Simulation summary

compound	symmetry	method	electron effective mass [m_0]
MnPb$_{3}$Cl$_{8}$	C222, #21	r²SCAN+U+rVV10	0.48
Bi2Ge2Te5	R3m	r²SCAN+rVV10	0.29
HgAgI	Pm, #6	r²SCAN+rVV10	0.27
NiGeS	Pca2$_{1}$, #29	r2SCAN	0.91
orthorhombic barium digermanide	-	r2SCAN	0.53
HfSr$_{2}$O$_{4}$	P4$_{2}$/ncm, #138	r2SCAN	0.57
MnNa$_{2}$GeF$_{6}$	R3, #146	r²SCAN+U	0.93
HfTiIr2Sb2	Pm	r2SCAN	0.80
Ca$_{2}$Na$_{4}$SiP$_{4}$	Cc, #9	r2SCAN	0.38
C$_{13}$H$_{12}$N$_{4}$O	P$\bar{1}$, #2	r²SCAN+rVV10	3.50
BiNdBa$_{2}$O$_{6}$	C2/m, #12	r2SCAN	0.44
Ba3Bi(BO3)3	R-3	r2SCAN	2.60
spinel ZnCr2S4	Fd-3m	r2SCAN	0.34
Li4DyY3S8	R-3m	r2SCAN	0.51
C$_{5}$H$_{6}$NO$_{3}$P	Pna2$_{1}$, #33	r²SCAN+rVV10	3.50
Al$_{2}$Se$_{2}$IBr	Cm, #8	r²SCAN+rVV10	0.43